{"formula": "MnGeO3", "sg": "C2/c", "xc": "r2SCAN+U shifted to the HSE06 gap", "direct absorption edge (α = 1 μm⁻¹) [eV]": 3.47, "computed absorption edge offset above Eg [eV]": 0.86, "direct absorption edge (α = 10 μm⁻¹) [eV]": 4.70, "absorption coefficient at 589 nm from direct transitions [per μm]": 0.00, "limiting efficiency of a 0.5-micrometre-thick solar cell based on the direct absorption spectrum [%]": 1.6}
{"formula": "Pr(NO3)3·6H2O", "sg": "P-1, No. 2", "xc": "r2SCAN+rVV10", "m*h (3° off [1−10]) [m₀]": 19}
{"formula": "Ga2SrI8", "sg": "C2/m, No. 12", "xc": "r2SCAN+rVV10", "electric field gradient Vzz at Sr [×10²¹ V/m²]": 1.78, "EFG asymmetry parameter η at the Sr site": 0.74, "Sr NQCC (absolute value) [MHz]": 13.2, "highest zero-field quadrupole resonance frequency of the Sr nuclei [MHz]": 2.09, "electric field gradient Vzz at Ga [×10²¹ V/m²]": -2.70, "EFG asymmetry parameter η at the Ga site": 0.15}
{"formula": "CaNi2Sn", "sg": "Pmma", "xc": "DFT-r2SCAN", "Ni–Ni nearest-neighbor distance [angstrom]": 2.50, "shortest Ni–Sn distance [angstrom]": 2.55, "shortest Ca–Ni distance [angstrom]": 2.75}
{"formula": "W2YLaC3", "sg": "Cm, No. 8", "xc": "DFT-r2SCAN", "Drude plasma energy ħΩ_p [eV]": 2.89, "root-mean-square Fermi velocity [×10⁵ m/s]": 4.55, "ρ0λ product [×10⁻¹⁶ Ω m²]": 28.1, "plasma frequency along the direction where it is lowest [eV]": 2.22, "plasma frequency along the direction where it is highest [eV]": 3.29, "resistivity × MFP along the best axis [×10⁻¹⁶ Ω m²]": 23.0}
{"formula": "Ru2GdB2", "sg": "Fddd, No. 70", "xc": "DFT-r2SCAN", "modulus of rigidity [GPa]": 59.0, "Young's modulus [GPa]": 160, "transverse contraction ratio": 0.36, "calculated density [g/cm³]": 8.78, "B [GPa]": 188, "A^U": 0.91}
{"formula": "ZnPdZr", "sg": "Cmcm, No. 63", "xc": "DFT-r2SCAN", "Drude plasma energy ħΩ_p [eV]": 3.88, "root-mean-square Fermi velocity [×10⁵ m/s]": 4.02, "ρ0λ product [×10⁻¹⁶ Ω m²]": 14.6, "plasma frequency along the direction where it is lowest [eV]": 3.63, "plasma frequency along the direction where it is highest [eV]": 4.20, "resistivity × MFP along the best axis [×10⁻¹⁶ Ω m²]": 13.3}
{"formula": "TaMnB2", "sg": "Pnma", "xc": "DFT-r2SCAN", "maximum sphere-projected spin moment [Bohr magnetons]": 1.60, "splitting between spin-up and spin-down bands averaged over the top 1 eV of filled states [eV]": 0.072, "avg. spin splitting (CBM to CBM + 1 eV) [eV]": 0.073, "maximum current spin polarization [%]": 25, "energy of the lowest competing magnetic order relative to the lowest altermagnetic order [meV per magnetic atom]": 7.0}